Computed values

| crystal | symmetry | functional | second-order elastic constant C44 [GPa] | Hill-averaged Poisson ratio | isotropic aggregate VP [km s⁻¹] | aggregate shear-wave velocity VS [km s⁻¹] | Debye temperature ΘD from the average sound velocity [K] |
|---|---|---|---|---|---|---|---|
| Hg3S6Se2Zn5 | P3m1 | Stillinger-Weber (force field) | 24.14 | 0.346 | 4.426 | 2.145 | 254.6 |